Simulation summary

compound  case  theory  remark  shortest nonbonded distance from adsorbate F to surface Ti [Å]  largest change in S-F bond length on adsorption [Å]
SF6/hydroxylated anatase TiO2(001), terminal OH density 4.7 nm⁻²  molecular adsorption, coverage 0.78 nm⁻²  r²SCAN+rVV10  the real surface's reconstruction is left out  3.21  0.011